Simulation summary

bare a-InGaZnO4 surface, Si atom (bonded to 2 N and 2 C) of intact adsorbed SiMe2(NMe2)2, θ = 0.86 nm⁻² / r²SCAN ΔSCF on r²SCAN+rVV10 geometries (remark: its lab check passed, but had no case like this; one small patch, and a learned potential made the glass) / core-level Si 2p3/2 binding energy (from the vacuum level of the adsorbate-free surface, calibrated to one measured line) 107.91 eV
amorphous SiO2 with a surface fluorine density of 4.1 nm⁻², surface Si atom (bonded to F and 2 O, and to O of the adsorbate; 1.2 Å below the adsorbate-free surface's top heavy atom) beside reacted butanal (inserted into a surface Si-O bond), θ = 0.69 nm⁻² / HSE06 ΔSCF on r²SCAN+rVV10 geometries (remark: its lab check passed, but had no case like this; one small patch, and a learned potential made the glass; the surface is metastable, as it has a lower form; other products may be lower) / core-level Si 2p3/2 binding energy (from the vacuum level of the adsorbate-free surface, calibrated to one measured line) 109.50 eV / core-level Si 2p3/2 binding-energy shift (relative to the substrate's own line) -0.07 eV
pristine (010) facet of Pnma NiSi (smallest lattice constant b), surface Si atom (bonded to 4 Ni and Si, and to I of the adsorbate; 0.1 Å above the adsorbate-free surface's top heavy atom) beside reacted HI (split into I (on Si) and H (on Si)), θ = 0.89 nm⁻² / r²SCAN ΔSCF on r²SCAN+rVV10 geometries (remark: its lab check passed, but had no case like this; the thin slab distorts; the surface is metastable, as it has a lower form; other products may be lower) / core-level Si 2p3/2 binding energy (from the Fermi level, calibrated to one measured line) 99.64 eV / core-level Si 2p3/2 binding-energy shift (relative to the substrate's own line) 0.07 eV / initial-state part of the Si 2p3/2 shift (relative to the substrate's own line) 0.06 eV / final-state (screening) part of the Si 2p3/2 shift (relative to the substrate's own line) 0.01 eV
clean (0001) surface of cobalt, Si atom (in C2H6Si; bonded to 2 C, and to 3 Co of the surface) of reacted SiMe3Cl (split into C2H6Si (on Co), CH3 (on Co) and Cl (on Co)), θ = 1.19 nm⁻² / RPBE ΔSCF on r²SCAN+rVV10 geometries (remark: its lab check passed, but had no case like this; other products may be lower) / core-level Si 2p3/2 binding energy (from the Fermi level, calibrated to one measured line) 99.23 eV
clean (111) surface of copper, Si atom (bonded to 3 H and N) of intact adsorbed trisilylamine, θ = 1.14 nm⁻² / r²SCAN ΔSCF on r²SCAN+rVV10 geometries (remark: its lab check passed, but had no case like this) / core-level Si 2p3/2 binding energy (from the Fermi level, calibrated to one measured line) 101.14 eV
monoclinic ZrO2(-111) hydroxylated to 4.5 bridged OH groups/nm², Si atom (in C3H9Si; bonded to 3 C, and to O of the surface) of the adsorbed product of the step O-H* + SiMe3(NMe2) → O-SiMe3* + HNMe2, θ = 0.75 nm⁻² / PBEsol ΔSCF on r²SCAN+rVV10 geometries (remark: its lab check passed, but had no case like this; the product may have lower forms) / core-level Si 2p3/2 binding energy (from the vacuum level of the adsorbate-free surface, calibrated to one measured line) 105.40 eV
uncovered (111) face of CoSi2 with a terminal silicon–cobalt–silicon trilayer, surface Si atom (bonded to 3 Co and 3 Si, and to O of the adsorbate; 0.1 Å below the adsorbate-free surface's top heavy atom) beside reacted EtCOOH (split into C3H5O (on Co and Si) and OH (on Si)), θ = 0.91 nm⁻² / PBEsol ΔSCF on r²SCAN+rVV10 geometries (remark: its lab check passed, but had no case like this; other products may be lower) / core-level Si 2p3/2 binding energy (from the Fermi level, calibrated to one measured line) 99.86 eV / core-level Si 2p3/2 binding-energy shift (relative to the substrate's own line) 0.28 eV
bare Mo(110), Si atom (in SiH; bonded to H, and to 4 Mo of the surface) of the adsorbed product of the step SiH2* → SiH* + H* (earlier: SiH4 dissociates at its bond to H, then the fragment gives H to the face), coverage 0.89 per nm² / PBEsol ΔSCF on r²SCAN+rVV10 geometries (remark: its lab check passed, but had no case like this; the product may have lower forms) / core-level Si 2p3/2 binding energy (from the Fermi level, calibrated to one measured line) 98.79 eV
(2×1)-reconstructed Si0.5Ge0.5(100) with each dimer atom capped by a single H, surface Si atom (bonded to Si and 2 Ge, and to Hf of the adsorbate; 0.1 Å above the adsorbate-free surface's top heavy atom) beside the adsorbed product of the step Si-H* + Hf(NMe2)4 → Si-Hf(NMe2)3* + HNMe2, θ = 0.82 nm⁻² / PBEsol ΔSCF on r²SCAN+rVV10 geometries (remark: its lab check passed, but had no case like this; one random arrangement of the alloy; the product may have lower forms) / core-level Si 2p3/2 binding energy (from the vacuum level of the adsorbate-free surface, calibrated to one measured line) 103.71 eV / core-level Si 2p3/2 binding-energy shift (relative to the substrate's own line) -0.38 eV
bare Ru(0001), Si atom (in C5H16NSi2; bonded to N and 3 C) of reacted SiMe3(NHSiMe3) (split into C5H16NSi2 (on Ru) and CH3 (on Ru)), coverage 0.99 per nm² / PBEsol ΔSCF on r²SCAN+rVV10 geometries (remark: its lab check passed, but had no case like this; other products may be lower) / core-level Si 2p3/2 binding energy (from the Fermi level, calibrated to one measured line) 100.74 eV
bare β-Si3N4(0001), surface Si atom (bonded to 3 N, and to N of the adsorbate; 0.3 Å below the adsorbate-free surface's top heavy atom) beside intact adsorbed pyridine, coverage 0.67 per nm² / r²SCAN ΔSCF on r²SCAN+rVV10 geometries (remark: its lab check passed, but had no case like this; the surface is metastable, as it has a lower form) / core-level Si 2p3/2 binding energy (from the vacuum level of the adsorbate-free surface, calibrated to one measured line) 107.34 eV / core-level Si 2p3/2 binding-energy shift (relative to the substrate's own line) 0.53 eV / initial-state part of the Si 2p3/2 shift (relative to the substrate's own line) 0.53 eV / final-state (screening) part of the Si 2p3/2 shift (relative to the substrate's own line) 0.00 eV
Si(100)-(2×1), with one NH2 and one H on each dimer, and every NH2 on the same side of the row, surface Si atom (bonded to 3 Si, and to F of the adsorbate; 2.9 Å below the adsorbate-free surface's top heavy atom; one of 2 alike) beside reacted ClF3 (split into Cl (on Si) and 3 × F (on Si)), coverage 0.85 per nm² / HSE06 ΔSCF on r²SCAN+rVV10 geometries (remark: other products may be lower) / core-level Si 2p3/2 binding energy (from the vacuum level of the adsorbate-free surface, calibrated to one measured line) 104.38 eV / core-level Si 2p3/2 binding-energy shift (relative to the substrate's own line) 1.03 eV
bare Rh(111), Si atom (bonded to O and 3 C) of intact adsorbed SiMe3(OMe), coverage 1.01 per nm² / r²SCAN ΔSCF on r²SCAN+rVV10 geometries (remark: its lab check passed, but had no case like this; the hole is probably overscreened in this small cell) / core-level Si 2p3/2 binding energy (from the Fermi level, calibrated to one measured line) 101.11 eV
bare monoclinic HfO2(-111), Si atom (in Cl4Si2; bonded to 2 Cl and Si, and to O of the surface; one of 2 alike) of reacted Si2Cl6 (split into Cl4Si2 (on Hf and O) and 2 × Cl (on Hf)), coverage 0.76 per nm² / PBEsol ΔSCF on r²SCAN+rVV10 geometries (remark: its lab check passed, but had no case like this; other products may be lower) / core-level Si 2p3/2 binding energy (from the vacuum level of the adsorbate-free surface, calibrated to one measured line) 107.87 eV
AlN (0001) face with adsorbed fluorine (F/top-layer Al atomic ratio = 0.75), Si atom (in Cl3Si; bonded to 3 Cl, and to F of the surface) of reacted SiCl4 (split into Cl3Si (on F) and Cl (on Al)), θ = 1.00 nm⁻² / r²SCAN ΔSCF on r²SCAN+rVV10 geometries (remark: its lab check passed, but had no case like this; the slab has an unscreened polarization field; the slab's own field lowers the top's lines by roughly 0.55 eV against the substrate's; other products may be lower) / core-level Si 2p3/2 binding energy (from the vacuum level of the adsorbate-free surface, calibrated to one measured line) 110.97 eV
clean (0001)-oriented α-Al2O3 surface, Si atom (in C3H9Si; bonded to 3 C, and to O of the surface) of the adsorbed product of the step SiMe3Cl → SiMe3* + Cl*, θ = 0.73 nm⁻² / HSE06 ΔSCF on r²SCAN+rVV10 geometries (remark: its lab check passed, but had no case like this; the product may have lower forms) / core-level Si 2p3/2 binding energy (from the vacuum level of the adsorbate-free surface, calibrated to one measured line) 105.92 eV
(OH + H)/Ge(100)-(2×1) (one pair per dimer, all OH on one side of the row), Si atom (in C3H9Si; bonded to 3 C, and to O of the surface) of reacted SiMe3Cl (split into C3H9Si (on O) and Cl (with no bond to the surface)), θ = 0.78 nm⁻² / r²SCAN ΔSCF on r²SCAN+rVV10 geometries (remark: its lab check passed, but had no case like this; other products may be lower) / core-level Si 2p3/2 binding energy (from the vacuum level of the adsorbate-free surface, calibrated to one measured line) 105.88 eV
clean C54 TiSi2(001) surface, Si atom (bonded to N and 3 C; one of 2 alike) of intact adsorbed SiMe3(NHSiMe3), θ = 0.64 nm⁻² / r²SCAN ΔSCF on r²SCAN+rVV10 geometries (remark: its lab check passed, but had no case like this; the thin slab distorts; the surface is metastable, as it has a lower form; a bond of the surface opens; the hole is probably overscreened in this small cell) / core-level Si 2p3/2 binding energy (from the Fermi level, calibrated to one measured line) 101.70 eV / core-level Si 2p3/2 binding-energy shift (relative to the substrate's own line) 2.73 eV / final-state (screening) part of the Si 2p3/2 shift (relative to the substrate's own line) 2.10 eV
clean (100) surface of TiN, Si atom (in ClH2Si; bonded to 2 H and Cl, and to Ti of the surface) of reacted SiH2Cl2 (split into ClH2Si (on Ti) and Cl (on Ti)), θ = 0.86 nm⁻² / r²SCAN ΔSCF on r²SCAN+rVV10 geometries (remark: its lab check passed, but had no case like this; other products may be lower) / core-level Si 2p3/2 binding energy (from the Fermi level, calibrated to one measured line) 100.20 eV